First-principles data

With r2SCAN, we obtain for C4 Si1 Ta2 Ti1 [R3m, No. 160] a V/N of 10 Å3/atom. With PBE+U, we obtain for F7 Fe2 Na1 Sr1 [Imma, No. 74] a V/N of 14 Å3/atom. With PBEsol, we obtain for Ni1 Si1 Zr1 [P6_3mc, No. 186] a V/N of 15 Å3/atom. With HSE06, we obtain for As2 Mg2 P1 Pb2 Sb1 [P1, No. 1] a V/N of 30 Å3/atom.